Calculated properties

[DD-PBE0 on HSE06 geometries] zinc(II) oxide, N_O-Na_Zn associate, charge -1, spin 1/2, about C3v symmetry, nucleus: Na with 3 O at 2.16 to 2.17 Å and 1 N at 2.30 Å, part of the defect, 2.3 Å from the atom with the most spin: sodium-23 electric quadrupole coupling constant eQV_zz/h = 4.49 MHz, Voronoi spin population of the atom = 0.037 electrons